{"formula": "3R-AgAlO2", "case": "+1.5% biaxial strain in the (10-10) plane", "xc": "PBEsol", "energy difference ΔE with respect to the unstrained lattice [meV per atom]": 5.993, "direction-averaged in-plane stress σip (positive for tension) [GPa]": 5.969}
{"formula": "orthorhombic NbW2Mo9", "sg": "Immm, No. 71", "case": "+1.5% biaxial strain in the (010) plane", "xc": "r2SCAN+SOC", "remark": "doubtful", "energy difference ΔE with respect to the unstrained lattice [meV per atom]": 9.769}
{"formula": "rock-salt GaN", "sg": "Fm-3m", "case": "-1% uniaxial strain along [001]", "xc": "r2SCAN", "energy difference ΔE with respect to the unstrained lattice [meV per atom]": 0.819, "longitudinal stress in uniaxial tension (+) or compression (−) [GPa]": -2.693}
{"formula": "triclinic ordered SnS1.5Se0.5", "sg": "P-1, No. 2", "case": "+1.6% biaxial strain in the (100) plane, other dimensions held", "xc": "r2SCAN+D3(BJ)", "energy difference ΔE with respect to the unstrained lattice [meV per atom]": 5.910, "direction-averaged in-plane stress σip (positive for tension) [GPa]": 2.356}